Computed values

According to r²SCAN+rVV10, wurtzite AlN co-doped with Ca (12.5% of cation sites) and Si (12.5% of cation sites) (cell and ions relaxed to zero stress, single Al36Ca6Si6N48 SQS cell) has a longitudinal sound velocity v_33^D of 10.25 km s⁻¹. At the LDA level, wurtzite AlN co-doped with Be (4.17% of cation sites) and Si (4.17% of cation sites) (cell and ions relaxed to zero stress, single Al44Be2Si2N48 SQS cell) shows a longitudinal sound velocity v_33^D of 11.00 km s⁻¹. According to r²SCAN+rVV10, wurtzite Zn0.67Mg0.33O with Sr on 8.33% of the cation sites (stress-free, one quasi-random Zn28Mg16Sr4O48 cell) (remark: not checked against measurements) has a longitudinal sound velocity v_33^D of 6.47 km s⁻¹. At the r²SCAN+rVV10 level, wurtzite-structure GaN alloyed with Sc at 16.7% cation-site occupancy, Sc atoms filling entire columns along c (σ = 0, Ga40Sc8N48 supercell) (remark: not checked against measurements) shows a longitudinal sound velocity v_33^D of 7.72 km s⁻¹. At the GGA-PBEsol level, wz-Ga0.75Sc0.25N with a cation-site Y concentration of 12.5% (cell and ions relaxed to zero stress, single Ga30Sc12Y6N48 SQS cell) (remark: not checked against measurements) shows a longitudinal sound velocity v_33^D of 6.51 km s⁻¹. At the LDA level, wurtzite AlN co-doped with Mg (16.7% of cation sites) and Si (16.7% of cation sites) (cell and ions relaxed to zero stress, single Al32Mg8Si8N48 SQS cell) shows a longitudinal sound velocity v_33^D of 10.55 km s⁻¹. According to LDA, wz-ZnO with a cation-site Be concentration of 8.33% ((0001) thin film under 0% biaxial strain, one quasirandom Zn44Be4O48 supercell) (remark: not checked against measurements) has a longitudinal sound velocity v_33^D of 6.77 km s⁻¹. At the HSE level, wz-Al0.83Sc0.17N with a cation-site Gd concentration of 12.5% (cell and ions relaxed to zero stress, single Al34Sc8Gd6N48 SQS cell) shows a longitudinal sound velocity v_33^D of 8.07 km s⁻¹. According to r²SCAN, wurtzite Al0.75Sc0.25N with Zr on 6.25% of the cation sites and compensating vacancies on 2.08% of the cation sites ((0001) film at -2% biaxial strain, one quasi-random Al32Sc12Zr3N48 cell) (remark: not checked against measurements) has a longitudinal sound velocity v_33^D of 8.90 km s⁻¹. According to GGA-PBEsol, wurtzite GaN co-doped with Mg (16.7% of cation sites) and Hf (16.7% of cation sites) ((0001) thin film under -2% biaxial strain, one quasirandom Ga32Mg8Hf8N48 supercell) (remark: not checked against measurements) has a longitudinal sound velocity v_33^D of 6.70 km s⁻¹. At the LDA level, wurtzite AlN co-doped with Ca (8.33% of cation sites) and Si (8.33% of cation sites) ((0001) thin film under +1% biaxial strain, one quasirandom Al40Ca4Si4N48 supercell) (remark: not checked against measurements) shows a longitudinal sound velocity v_33^D of 10.09 km s⁻¹. At the r²SCAN level, wurtzite AlN co-doped with Mg (8.33% of cation sites) and Ti (8.33% of cation sites) ((0001) thin film under 0% biaxial strain, one quasirandom Al40Mg4Ti4N48 supercell) (remark: not checked against measurements) shows a longitudinal sound velocity v_33^D of 10.23 km s⁻¹. At the LDA level, wz-AlN with a cation-site B concentration of 12.5% (cell and ions relaxed to zero stress, single Al42B6N48 SQS cell) shows a longitudinal sound velocity v_33^D of 11.18 km s⁻¹. At the GGA-PBEsol level, wurtzite AlN co-doped with B (12.5% of cation sites) and La (12.5% of cation sites) (cell and ions relaxed to zero stress, single Al36B6La6N48 SQS cell) shows a longitudinal sound velocity v_33^D of 8.59 km s⁻¹. At the r²SCAN+rVV10 level, wurtzite GaN with Sc on 16.7% of the cation sites (stress-free, one quasi-random Ga40Sc8N48 cell) (remark: not checked against measurements) shows a longitudinal sound velocity v_33^D of 7.60 km s⁻¹. According to HSE, wurtzite AlN co-doped with In (4.17% of cation sites) and Gd (4.17% of cation sites) (cell and ions relaxed to zero stress, single Al44In2Gd2N48 SQS cell) has a longitudinal sound velocity v_33^D of 9.92 km s⁻¹.